First-principles data

Q: What does LAK give for a 2D slab of ordered SnS₀.₅Te₀.₅ (biaxial in-plane strain ε = +2%)?
A: The ionization energy is 4.33 eV.

Task: estimate the PBE result for a 2D slab of BiSbIBr₅ (biaxial in-plane strain ε = +2.25%) (remark: doubtful).
Answer: ionization energy 6.86 eV

Q: What does r2SCAN give for a 2D slab of ordered W₀.₅Mo₀.₅S₂?
A: The ionization energy is 6.01 eV.

Task: estimate the PW91 result for a 2D slab of SnPbSSe (biaxial in-plane strain ε = -1.5%) (remark: doubtful).
Answer: ionization energy 4.50 eV

Q: What does PBEsol give for a 2D slab of InS (indium(II) sulfide)?
A: The ionization energy is 6.41 eV.

Task: estimate the HSE06@PBE result for a 2D slab of BiSbSeTe₂ (+1.5% uniaxial strain along the shortest lattice vector).
Answer: ionization energy 5.39 eV

Task: estimate the PBEsol result for a 2D slab of Hf₂TiSe₆ (εxx = +2%, other strain components zero, x ∥ shortest lattice vector).
Answer: ionization energy 5.39 eV

Q: What does PBEsol give for a 2D slab of InSe (indium(II) selenide) (biaxial in-plane strain ε = +1.5%)?
A: The ionization energy is 5.92 eV.

Q: What does PBE+SOC give for a 2D slab of ordered Hf₀.₅Zr₀.₅S₂ (+3% in-plane uniaxial strain perpendicular to the shortest lattice vector)?
A: The ionization energy is 6.40 eV.

Q: What does LDA give for a 2D slab of ordered MoSe₀.₅Te₁.₅ (remark: doubtful)?
A: The ionization energy is 5.37 eV.

Task: estimate the PBE result for a 2D slab of AsSbSTe₂ (remark: doubtful).
Answer: ionization energy 5.87 eV

Q: What does PBE give for a 2D slab of PtSe₂ (platinum(IV) selenide)?
A: The ionization energy is 5.73 eV.